## Al/Co-terminated CoAl(110) with one Al atom 4.1 Å below the surface replaced by Mg
RPBE on rescaled rev-vdW-DF2 geometries results
remark: the same calculation in rev-vdW-DF2 missed its lab check on pure metals
substitutional formation energy E<sub>form</sub> (Mg supplied by solid magnesium, Al removed to solid aluminum): 1.48 eV

## single Mo dopant replacing a host atom 4.3 Å under the Rh(111) surface
BEEF-vdW on rescaled rev-vdW-DF2 geometries results
remark: the same calculation in rev-vdW-DF2 missed its lab check on pure metals
substitutional formation energy E<sub>form</sub> (Mo supplied by solid molybdenum, Rh removed to solid rhodium): -0.97 eV

## single Ni-for-Mo substitution 1.1 Å under the terminating Si plane of tetragonal MoSi<sub>2</sub>(112)
rev-vdW-DF2 results
remark: this method missed its lab check on pure metals; metastable, as a structure with a displaced host atom lies lower
substitutional incorporation energy of Ni from its ferromagnetic elemental solid, with the displaced Mo placed in solid Mo: 1.06 eV
ΔE<sub>seg</sub> (this site minus the equivalent site at 5.0 Å depth): -0.77 eV

## single Ga dopant replacing a host atom 1.2 Å under the Cu(110) surface
r2SCAN+rVV10 on rescaled rev-vdW-DF2 geometries results
remark: the same calculation in rev-vdW-DF2 missed its lab check on pure metals
E<sub>form</sub>(Ga_Cu) with respect to GaH<sub>3</sub>(g) − 3/2 H<sub>2</sub>(g) and solid Cu: -2.12 eV
ΔE<sub>seg</sub> (this site minus the equivalent site at 3.7 Å depth): -0.17 eV

## Hf_Si in CsCl-type RuSi(110) (Ru/Si termination, site depth 4.2 Å)
r2SCAN+rVV10 on rescaled rev-vdW-DF2 geometries results
remark: the same calculation in rev-vdW-DF2 missed its lab check on pure metals
substitutional formation energy E<sub>form</sub> (Hf supplied by solid hafnium, Si removed to solid silicon): -0.45 eV

## O in place of one Si atom in the top plane of the Si-terminated ZrSi2(021) surface, axes c < a < b, O relaxes off the site
BEEF-vdW on rescaled rev-vdW-DF2 geometries results
remark: the same calculation in rev-vdW-DF2 missed its lab check on pure metals
substitutional formation energy E<sub>f</sub> (μ_O from gaseous H<sub>2</sub>O minus H<sub>2</sub>, μ_Si from bulk solid Si): -0.99 eV
ΔE<sub>seg</sub> (this site minus the equivalent site at 5.6 Å depth): -2.37 eV

## Ni_Si in TaSi<sub>2</sub>(10-12) (Si-terminated, top-plane site), Ni moves off-site on relaxation
r2SCAN+rVV10 on rescaled rev-vdW-DF2 geometries results
remark: the same calculation in rev-vdW-DF2 missed its lab check on pure metals
substitutional incorporation energy of Ni from its ferromagnetic elemental solid, with the displaced Si placed in solid Si: 1.33 eV
ΔE<sub>seg</sub> (this site minus the equivalent site at 4.2 Å depth): 0.17 eV

## Ni in place of one Si atom 4.5 Å below the Si-terminated CoSi2(111) surface
BEEF-vdW on rescaled rev-vdW-DF2 geometries results
remark: the same calculation in rev-vdW-DF2 missed its lab check on pure metals; the thin clean slab is slightly more stable with its upper planes slid
substitutional incorporation energy of Ni from its ferromagnetic elemental solid, with the displaced Si placed in solid Si: 0.64 eV
ΔE<sub>seg</sub> (this site minus the equivalent site at 6.1 Å depth): -0.01 eV

## P_Si in NbSi<sub>2</sub>(10-12) (Si termination, depth 4.1 Å)
rev-vdW-DF2 results
remark: this method missed its lab check on pure metals
E<sub>form</sub>(P_Si) with respect to PH<sub>3</sub>(g) − 3/2 H<sub>2</sub>(g) and solid Si: -0.56 eV

## single Mo dopant replacing a host atom 2.2 Å under the Nb(110) surface
r2SCAN+rVV10 on rescaled rev-vdW-DF2 geometries results
remark: the same calculation in rev-vdW-DF2 missed its lab check on pure metals
substitutional formation energy E<sub>form</sub> (Mo supplied by solid molybdenum, Nb removed to solid niobium): -0.20 eV
ΔE<sub>seg</sub> (this site minus the equivalent site at 4.6 Å depth): 0.08 eV

## W_Al in RuAl(100) (Al termination, depth 2.8 Å)
RPBE on rescaled rev-vdW-DF2 geometries results
remark: the same calculation in rev-vdW-DF2 missed its lab check on pure metals
substitutional formation energy E<sub>form</sub> (W supplied by solid tungsten, Al removed to solid aluminum): 0.58 eV
ΔE<sub>seg</sub> (this site minus the equivalent site at 5.8 Å depth): 0.29 eV

## O in place of one Si atom 2.5 Å below the Ni/Si-terminated NiSi(111) surface, axes b < a < c, O relaxes off the site
r2SCAN+rVV10 on rescaled rev-vdW-DF2 geometries results
remark: the same calculation in rev-vdW-DF2 missed its lab check on pure metals; a whole plane shifted sideways, so it may depend on the slab's size; metastable, as the impurity lies over 1 eV lower away from the site
substitutional formation energy E<sub>f</sub> (μ_O from gaseous H<sub>2</sub>O minus H<sub>2</sub>, μ_Si from bulk solid Si): 2.98 eV

## Mn in place of one Ir atom in the top plane of the stepped Ir(211) surface
BEEF-vdW on rescaled rev-vdW-DF2 geometries results
remark: the same calculation in rev-vdW-DF2 missed its lab check on pure metals
substitutional formation energy referenced to a free Mn atom and solid Ir: -4.30 eV
ΔE<sub>seg</sub> (this site minus the equivalent site at 4.6 Å depth): -0.39 eV

## substitutional N at a lattice site 2.3 Å below the stepped Ru(10-15) surface, N moves off-site on relaxation
r2SCAN+rVV10 on rescaled rev-vdW-DF2 geometries results
remark: the same calculation in rev-vdW-DF2 missed its lab check on pure metals
E<sub>form</sub>(N_Ru) with respect to NH<sub>3</sub>(g) − 3/2 H<sub>2</sub>(g) and solid Ru: 2.12 eV
ΔE<sub>seg</sub> (this site minus the equivalent site at 3.9 Å depth): -1.67 eV

## C in place of one Ti atom 4.5 Å below the Ti(0001) surface, C relaxes off the site
r2SCAN+rVV10 on rescaled rev-vdW-DF2 geometries results
remark: the same calculation in rev-vdW-DF2 missed its lab check on pure metals; magnetic, but relaxed without spin; metastable, as a structure with a displaced host atom lies over 1 eV lower
ΔE for host + CH<sub>4</sub>(g) → host with C in place of one Ti + 2 H<sub>2</sub>(g) + Ti(s): 2.50 eV

## Al<sub>3</sub>Ta(110) slab with one In atom substituted at the Ta site 4.0 Å below its Al-terminated surface
RPBE on rescaled rev-vdW-DF2 geometries results
remark: the same calculation in rev-vdW-DF2 missed its lab check on pure metals
E<sub>form</sub>(In_Ta) with respect to InH<sub>3</sub>(g) − 3/2 H<sub>2</sub>(g) and solid Ta: 0.84 eV

## B replacing one Ni atom at a depth of 0.7 Å in Ni-terminated δ-Ni<sub>2</sub>Si(100), lattice parameters b < a < c
BEEF-vdW on rescaled rev-vdW-DF2 geometries results
remark: the same calculation in rev-vdW-DF2 missed its lab check on pure metals; the clean slab may be magnetic
energy to replace one nickel atom with boron, referred to gaseous BH<sub>3</sub> less 3/2 H<sub>2</sub> and to ferromagnetic solid nickel: 0.34 eV

## S_Si in NiSi<sub>2</sub>(111) (Si termination, depth 4.6 Å)
r2SCAN+rVV10 on rescaled rev-vdW-DF2 geometries results
remark: the same calculation in rev-vdW-DF2 missed its lab check on pure metals
substitutional formation energy E<sub>f</sub> (μ_S from gaseous H<sub>2</sub>S minus H<sub>2</sub>, μ_Si from bulk solid Si): 1.57 eV

## Y on W's site in amorphous W2N, mean over sites
RPBE on r2SCAN geometries results
remark: not checked against measurements; a learned potential made the glass
E<sub>sub</sub> with μ_Y and μ_W set to the bulk elements: 0.76 eV

## I in place of one Si atom 5.1 Å below the Si-terminated C49-TiSi2(021) surface, axes a < c < b
rev-vdW-DF2 results
remark: this method missed its lab check on pure metals; the real surface would probably be partly covered by its own adatoms
substitution energy ΔE<sub>sub</sub> (I source: HI gas minus 0.5 H<sub>2</sub>, Si sink: solid Si): 2.96 eV

## substitutional Mg at a lattice site 2.3 Å below the stepped Mo(321) surface
RPBE on rescaled rev-vdW-DF2 geometries results
remark: the same calculation in rev-vdW-DF2 missed its lab check on pure metals
substitutional formation energy E<sub>form</sub> (Mg supplied by solid magnesium, Mo removed to solid molybdenum): 0.90 eV
ΔE<sub>seg</sub> (this site minus the equivalent site at 4.0 Å depth): 0.10 eV

## Ru substituted at the Ir position in non-crystalline Ir<sub>45</sub>Ta<sub>55</sub>, averaged over sites
PBEsol on r2SCAN geometries results
remark: not checked against measurements; a learned potential made the glass; only 2 sites gave a value
E<sub>sub</sub> with μ_Ru and μ_Ir set to the bulk elements: 0.50 eV

## Si in place of one Mo atom 0.6 Å below the Si-terminated Mo3Si(110) surface
rev-vdW-DF2 results
remark: this method missed its lab check on pure metals
substitutional formation energy E<sub>form</sub> (Si supplied by solid silicon, Mo removed to solid molybdenum): 0.88 eV
ΔE<sub>seg</sub> (this site minus the equivalent site at 4.1 Å depth): -0.17 eV

## F in place of one Cu atom 3.5 Å below the Al-terminated θ-CuAl2(001) surface, F relaxes off the site
rev-vdW-DF2 results
remark: this method missed its lab check on pure metals
substitution energy ΔE<sub>sub</sub> (F source: HF gas minus 0.5 H<sub>2</sub>, Cu sink: solid Cu): 0.71 eV